Calculated properties

formula; space group; system; theory; lowest zone-centre optic mode frequency (negative when imaginary) [cm^-1]
CaInFeF6; P312; -; DFT (PBEsol); 52.77
Nb2FePtSn2; I-42d; +3% biaxial strain in the (100) plane, other dimensions held; DFT (PBEsol); 83.12
HfMoS3Te; P3m1; at 2 GPa; r²SCAN+D3(BJ); 28.12
Ge3Si7; Imm2; +1% uniaxial strain along [010], other dimensions held; DFT (r2SCAN); 85.05